Simulation summary

formula; system; method; remark; E_B(C 1s) (adsorbate-free surface E_vac = 0, calibrated to one experimental line) [eV]
hydroxylated (-111) face of monoclinic-phase HfO2 bearing 2.3 terminal and 2.3 bridging OH groups per square nanometer; "C atom (in C13H17Hf; bonded to 3 H and C; one of 2 alike) of the adsorbed product of the step O-H* + Hf(MeCp)2Me(OMe) → O-Hf(MeCp)2Me* + MeOH, 0.76 nm⁻² coverage"; HSE06 ΔSCF on r²SCAN+rVV10 geometries; "its lab check passed, but had no case like this; the product may have lower forms"; 289.81